According to DD-r2SCANH with spin-orbit coupling, LuBi<sub>2</sub>O<sub>4</sub>Br in P4/mmm has a difference between the lowest direct and fundamental band gaps (E<sub>dir</sub> − E<sub>g</sub>) in DD-r2SCANH of 0.41 eV.
According to r2SCAN+rVV10, Rb<sub>2</sub>Mo<sub>6</sub>Se<sub>3</sub>S<sub>3</sub> in P-6 has a net spin moment of 0.00 μB per atom.
At the r2SCAN0 level, cubic CaZrF6 in Fm-3m shows a calculated band gap of 10.69 eV.
At the r2SCAN level, TiTaB<sub>4</sub> in P6/mmm shows a net spin moment of 0.00 μB per atom.
According to r2SCAN0, HfGeF<sub>6</sub> in Fm-3m has a calculated minimum direct energy gap of 7.28 eV, a density ρ of 4.00 g/cm³ and a formation energy with respect to competing phases of 140 meV atom⁻¹.
At the r2SCAN level, PbReO<sub>3</sub> in Imma shows a volume of 12.7 A^3/atom.
According to r2SCAN, PtAuSn3Sb3 in P-1 has a density ρ of 8.58 g/cm³, a formation energy with respect to competing phases of -13 meV atom⁻¹, a cohesive energy per atom of 3.56 eV atom⁻¹ and a density of states at the Fermi level of 0.10 per eV per atom.
At the r2SCAN level, EuScO<sub>3</sub> in R3c shows a net spin moment of 1.20 μB per atom.